| Compound | Method | Remark | Result |
|---|---|---|---|
| SiBr3I(ads) → SiBr3(ads) + I(ads) on TiSi(210) (Si termination, b < c < a setting) | rev-vdW-DF2 | it probably has a faster way to split; DFT didn't follow the whole path | TS Si···I distance (bond cleavage) 2.59 Å; absolute value of the transition-state imaginary frequency, frozen slab 20 cm⁻¹; net atomic Bader charges summed over the adsorbate in the transition state -0.32 e; zero-point energy correction to the forward activation energy -0.02 eV |
| the reaction SiI3* → SiI2* + I* on Si-terminated C54-TiSi2(111) | rev-vdW-DF2 | - | TS Si···I distance (bond cleavage) 3.22 Å; absolute value of the transition-state imaginary frequency, frozen slab 31 cm⁻¹; net atomic Bader charges summed over the adsorbate in the transition state -0.57 e; zero-point energy correction to the forward activation energy -0.01 eV |
| I abstraction from SiIN(C(CH3)(NCH3))(CH3)* by the Si-terminated IrSi(011) surface (lattice constants b < a < c) to give SiN(C(CH3)(NCH3))(CH3)* and I* | rev-vdW-DF2 | - | TS Si···I distance (bond cleavage) 3.14 Å; absolute value of the transition-state imaginary frequency, frozen slab 41 cm⁻¹; net atomic Bader charges summed over the adsorbate in the transition state 0.23 e; zero-point energy correction to the forward activation energy -0.03 eV |
| SiI2N(C(CH3)(NCH3))(CH3)* → SiIN(C(CH3)(NCH3))(CH3)* + I* on the Ru/Si-terminated (110) surface of CsCl-type RuSi | rev-vdW-DF2 | the saddle has no imaginary mode on a rigid slab | TS Si···I distance (bond cleavage) 3.50 Å; net atomic Bader charges summed over the adsorbate in the transition state -0.36 e; zero-point energy correction to the forward activation energy -0.01 eV |
| *SiH3I → *SiH3 + *I on Mo3Si(110) (Si-terminated) | rev-vdW-DF2 | it probably has a faster way to split | TS Si···I distance (bond cleavage) 2.92 Å; absolute value of the transition-state imaginary frequency, frozen slab 39 cm⁻¹; net atomic Bader charges summed over the adsorbate in the transition state -0.52 e; zero-point energy correction to the forward activation energy -0.02 eV |
| dissociation of adsorbed SiF2I into adsorbed SiF2 and I on the Ni/Si-terminated NiSi(111) surface | rev-vdW-DF2 | - | TS Si···I distance (bond cleavage) 3.13 Å; absolute value of the transition-state imaginary frequency, frozen slab 26 cm⁻¹; net atomic Bader charges summed over the adsorbate in the transition state -0.22 e; zero-point energy correction to the forward activation energy -0.01 eV |
| SiI(ads) → I(ads) + Si(ads) on PtSi(011) (Si termination, cell axes b < a < c) | rev-vdW-DF2 | - | TS Si···I distance (bond cleavage) 2.63 Å; absolute value of the transition-state imaginary frequency, frozen slab 24 cm⁻¹; net atomic Bader charges summed over the adsorbate in the transition state 0.30 e; zero-point energy correction to the forward activation energy -0.01 eV |
| *SiI2OCH3 → *SiIOCH3 + *I on NbSi2(10-12) (Si-terminated) | rev-vdW-DF2 | - | TS Si···I distance (bond cleavage) 2.90 Å; absolute value of the transition-state imaginary frequency, frozen slab 13 cm⁻¹; net atomic Bader charges summed over the adsorbate in the transition state -0.68 e; zero-point energy correction to the forward activation energy -0.01 eV |